Calculated properties

[r2SCAN+rVV10] a-SiO₂ (4.1 OH/nm²), O atom (in C2H5OSi; bonded to C and Si) of the adsorbed product of the step O-H* + (O)2Si(OEt)2* → (O)3Si(OEt)* + EtOH (earlier: Si(OEt)4 binds at O-H and loses OEt as EtOH, then the grafted group loses OEt as EtOH to another O-H), coverage 0.69 per nm² (remark: one small patch, and a learned potential made the glass; the surface is metastable, as it has a lower form; the product may have lower forms): bonded O–C distance = 1.44 Å, bonded O–Si distance = 1.60 Å, vertical distance above the highest heavy atom of the adsorbate-free surface = 1.2 Å
[r2SCAN+rVV10] ZrN (100) surface, bare before adsorption, with 4.8 × 10¹⁴ F atoms/cm² adsorbed, 0.84 nm² cell: initial-state mean Bader charge of the surface zirconium atoms that go on to bond 1 added F = 1.99 e, mean net atomic charge (Bader) after modification, surface Zr with 1 added F neighbours = 2.35 e, mean interatomic distance, prior to modification, along the Zr–N back bonds that stay intact, for surface Zr binding 1 added F = 2.268 Å, mean bond distance from surface Zr carrying 1 added F to its back-bonded N neighbours, intact bonds, after modification = 2.325 Å
[r2SCAN+rVV10] amorphous-phase ZrSiO₄, one N2 molecule, at one cell's bottleneck, in a ring of 5 Zr, 4 Si and 9 O atoms, centred 1.87 Å from the nearest atom of the undisturbed glass, closest contact N to O 2.45 Å (remark: a learned potential made the glass; bonds of the glass change): jump length across the barrier = 4.9 Å, maximum net host-atom displacement Δr_max for the jump = 0.2 Å, diffusion barrier of that individual hop from its less stable site, with coarser settings = 0.87 eV, ΔE‡ for that one hop from the deeper to the shallower site (coarser settings) = 0.89 eV
[DD-PBE0 on HSE06 geometries] BN (space group F-43m), vanadium (V, which isn't a vacancy) on B's site, charge -1, spin 3/2, about C3v symmetry, nucleus: V with 4 N at 1.85 to 1.86 Å, part of the defect and with the most spin (remark: not checked against measurements): CQ(⁵¹V) = 10.2 MHz
[HSE06 on r2SCAN geometries] amorphous Ga-Zn mixed oxide with a molar Ga-to-Zn ratio of 1:1, H atom (of a hydroxyl; nearest O at 0.966 and 2.50 Å; its O has Ga at 1.87 Å (which has 4 O), Zn at 2.00 Å (4 O)) at interstitial H (charge +1; as a hydroxyl; nearest metals Ga at 2.4 Å, Zn at 2.6 Å, Ga at 3.2 Å, Zn at 3.4 Å and Zn at 3.6 Å) (remark: such values missed their lab check, which had only other elements; a learned potential made the glass; includes a lasting rearrangement of the glass): ²H quadrupole coupling C_Q (eQV_zz/h) = 0.302 MHz, asymmetry parameter of the nuclear quadrupole interaction = 0.06
[r2SCAN+rVV10//rev-vdW-DF2] decomposition of surface-bound BBr₂ to surface-bound BBr and bromine adatom on Mo(111) (remark: the same calculation in rev-vdW-DF2 missed its lab check; no saddle was found on the path; a reactant or product has no intact minimum; further bonds break past the saddle): ΔE_max of the proposed path vs. adsorbed reactant = 0.00 eV
[r2SCAN+rVV10//rev-vdW-DF2] CH₃N(CH)CH₂/Ni₂Al₃(10-11) (Al-terminated) (remark: the same calculation in rev-vdW-DF2 missed its lab check): ΔE_form with CH₄, NH₃ and H₂ gases as the energy reference = 2.37 eV
[LAK with a full core hole on r2SCAN geometries] amorphous Ga-Zn mixed oxide with a molar Ga-to-Zn ratio of 1:5, hydroxyl's O at interstitial H (charge +1) (remark: such values missed their lab check; a learned potential made the glass; some sites include a lasting rearrangement of the glass): site-averaged oxygen K-edge X-ray absorption centroid shift (28 sites, each referenced to the same atom without the defect) = 0.89 eV, change in centroid energy of an atom's O K-edge absorption on introducing the defect, lowest of 28 sites = 0.50 eV, first-moment (centroid) shift ΔE of the O K-edge absorption versus the same atom in the defect-free host, highest of 28 sites = 1.42 eV, 1σ width of the distribution of O K-edge absorption centroid shifts over 28 sites = 0.24 eV, mean O K-edge XAS centroid shift for the 5 sites bonded to 1 Ga and 2 Zn, relative to the same atom in the defect-free structure = 0.89 eV, shift of the O K-edge absorption centroid relative to the same atom without the defect, mean over the 19 sites bonded to 3 Zn = 0.87 eV
[optB88-vdW on rev-vdW-DF2 geometries] clean rutile TiO₂(110) slab, ordered monolayer of the carboxylic acid C7H5F9O2 (R-COOH → RCOO* + H*, R = 1H,1H,2H,2H-perfluorohexyl, H* on a surface anion), 2.09 molecules per nm², 2 per cell (remark: this kind of calculation missed its lab check; sensitive to the slab's thickness; such changes were mostly too negative): work function shift relative to the uncoated surface, from the vacuum potential step in the absence of band bending = -0.85 eV
[r2SCAN+rVV10] HfO₂ (polar orthorhombic Pca2₁) doped with Gd on 12.5% of the cation sublattice and charge-balanced by vacancies on 3.12% of O sites, clamped to the polar phase's (111) plane at +2% biaxial strain, in its own lowest orientation, one quasi-random Hf28Gd4O62 cell: cell volume divided by the number of cation sites = 34.73 Å3, σ∥ (mean in-plane stress, tensile positive) = 5.5 GPa
[r2SCAN] amorphous Ga2O3, Ga atom (bonded to 4 O; 3.40 Å from the defect) at an O vacancy holding one H (charge -1; as H on metal; the missing O was bonded to 3 Ga; nearest metals Ga at 2.0 Å, Ga at 2.0 Å, Ga at 2.6 Å, Ga at 2.7 Å and Ga at 3.0 Å) (remark: such values missed their lab check; a learned potential made the glass; metals trap two of the electrons): ⁷¹Ga quadrupole coupling constant (C_Q) = 11.7 MHz, asymmetry parameter of the nuclear quadrupole interaction = 0.80
[r2SCAN] amorphous In-Ga-Zn-O (In:Ga:Zn = 4:1:1), In atom (neighbours O at 2.12, 2.15, 2.18, 2.21 and 2.22 Å; H at 1.80 Å; nearest metal In at 3.00 Å; 1.8 Å from the defect) at an O vacancy with one H 4.0 Å away (charge -1; as H on metal; the missing O was bonded to 4 In; the metals nearest to the vacant site are In at 1.7 Å, In at 1.9 Å, In at 2.0 Å, Zn at 3.7 Å and Ga at 3.8 Å) (remark: such values missed their lab check, which had only other elements; a learned potential made the glass; metals trap two of the electrons, and in HSE06 such forms are almost never as stable as charge +1): nuclear quadrupole interaction constant C_Q(¹¹⁵In) = -161 MHz, asymmetry parameter of the nuclear quadrupole interaction = 0.23
[PBEsol ΔSCF on HSE06 geometries] amorphous HfO₂/amorphous Al₂O₃ heterostructure, O atom (bonded to 4 Hf at 2.06 to 2.51 Å; 2.6 Å from the defect's centre; 4.3 Å into the amorphous HfO2 from the interface) at an O vacancy (charge -2; spin moment 2 μB; 5.1 Å into the amorphous HfO2 from the interface) in a stack (remark: atoms' shifts narrowly missed their lab check; one small model of the interface; includes a wider rearrangement of the stack): ΔEB^initial(O 1s) vs. the same atom without the defect = -0.14 eV, O 1s ΔBE, final-state part (with defect minus without, same atom) = -0.12 eV
[r2SCAN ΔSCF] amorphous Ga-Zn mixed oxide with a molar Ga-to-Zn ratio of 5:1, Ga atom (neighbours O at 1.89, 1.90, 1.97 and 1.99 Å; H at 1.70 Å; nearest metal Zn at 2.76 Å; 1.7 Å from the defect) at an O vacancy with one H 2.4 Å away (charge -1; as H on metal; the missing O was bonded to 3 Ga; the metals nearest to the vacant site are Ga at 1.5 Å, Ga at 1.7 Å, Ga at 2.1 Å, Ga at 3.1 Å and Zn at 3.4 Å) (remark: not checked against measurements; a learned potential made the glass; metals trap two of the electrons; without the cell's charged background, about 0.2 eV higher per unit of positive charge): Ga 2p core-level shift (CLS) from the mean Ga binding energy in the pristine film = -0.26 eV
[r2SCAN+rVV10//rev-vdW-DF2] reaction 7/5 WO2Cl2(g) + 4/5 SiH(CH3)3(g) → W(s) + 2/5 WOCl3(g) + 4/5 SiCl2(g) + 12/5 CO(g) + 4 H2(g) (remark: this method missed its lab check, putting depositions too far uphill): ΔE_elec of reaction = 7.55 eV, Gibbs reaction energy at 200 °C, all gases at 1 bar each = 3.36 eV, Gibbs reaction energy at 300 °C, all gases at 1 bar each = 2.65 eV, Gibbs reaction energy at 400 °C, all gases at 1 bar each = 1.94 eV
[r2SCAN] cubic La2O3 (space group Ia-3), interstitial Ru: shortest Ru–O bond length, q = +5 = 1.98 Å, shortest Ru–O bond length, q = +4 = 1.98 Å, shortest Ru–O bond length, q = +3 = 2.12 Å, shortest Ru–O bond length, q = +2 = 2.22 Å, shortest Ru–O bond length, q = +1 = 2.24 Å, shortest Ru–O bond length, q = 0 = 2.15 Å